| crystal | symmetry | case | theory | remark | top optical phonon [cm-1] |
|---|---|---|---|---|---|
| GeSi11C2 | R3m | - | PBEsol | without LO-TO splitting | 723 |
| monoclinic ClGa | C2/m | - | r²SCAN+D3(BJ) | without LO-TO splitting | 329 |
| tetragonal ordered Hg$_{0.5}$Zn$_{0.5}$O | I$\bar{4}$2d | - | PBEsol | without LO-TO splitting | 516 |
| La2Zn2I | P-6m2 | - | PBEsol | without LO-TO splitting | 209 |
| Y2C3N6 | C2/m | -1.5% biaxial strain in the (001) plane | HSE06 | without LO-TO splitting | 2138 |
| In3Al2AsSb4 | R3m | -1% biaxial strain in the (10-10) plane | r2SCAN | without LO-TO splitting | 357 |
| tetragonal CuInTe$_2$ | I$\bar{4}$2d | - | r2SCAN | without LO-TO splitting | 170 |
| rocksalt AsSn | - | external pressure of 3 GPa | PET-OMAD-S (machine-learned potential) | without LO-TO splitting | 113 |
| tetragonal AgAl$_3$Co$_2$ | P4/mmm | - | PET-OMat-S (machine-learned potential) | without LO-TO splitting | 353 |
| PbSi2Ge2 | Cm | - | PET-MAD-S 1.6 (machine-learned potential) | without LO-TO splitting | 396 |
| PtNiGe2Si2 | R-3m | +2.4% uniaxial strain along [0001] | HSE06 | without LO-TO splitting | 297 |
| tetragonal ordered Cd$_{0.5}$Hg$_{0.5}$Te | P$\bar{4}$m2 | - | r2SCAN | without LO-TO splitting | 142 |
| tetragonal NTa$_2$Zr | P4/nmm | - | r2SCAN | without LO-TO splitting | 547 |
| hexagonal Cu$_2$LaNi$_3$ | P6/mmm | under biaxial strain of -2.4% in the (0001) plane | r2SCAN | without LO-TO splitting | 291 |
| rhombohedral ordered GeS$_{0.2}$Se$_{0.6}$Te$_{0.2}$ | R3m | - | r2SCAN | without LO-TO splitting | 253 |
| CuSn2 | I4/mcm | - | PBEsol | without LO-TO splitting | 144 |